Computed values

Q: What does r²SCAN+rVV10 shifted to the HSE06 gap give for C₁₃H₁₂MnN₈ (space group P-1, No. 2)?
A: The calculated onset above band gap is 0.09 eV, the onset of direct absorption at 10 per μm is 3.62 eV, the direct absorption at 589 nm is 0.045 per μm and the efficiency of an ideal solar cell 0.5 μm thick by direct absorption is 10.7 %.